First-principles data

Ge$_7$Si$_5$ in C2, monoclinic by GFN1-xTB (tight binding) → minimum optical phonon frequency ω$_{min}$ at the Γ point (imaginary modes negative) 67.77 cm-1